orthorhombic RuB2 (Pnma, orthorhombic) by r²SCAN+rVV10 → ΔHf -0.20 eV per atom
Ba4Bi2S (P21/c) by PBE → ΔHf -1.25 eV per atom
tetragonal ordered Ta0.5Nb0.5C (I41/amd, tetragonal) by r2SCAN → ΔHf -0.67 eV per atom
Fe4Cr2O9 (Cm) by r²SCAN+U → ΔHf -1.87 eV per atom